Calculations on Rb6BaI8 in Fm-3m with r²SCAN+rVV10 yield a conduction-band effective mass of 0.36 m0.

With DFT-r2SCAN, we obtain for SrY5 in Amm2 a distance between nearest yttrium atoms of 3.55 Å and a distance between nearest strontium atoms of 3.69 Å.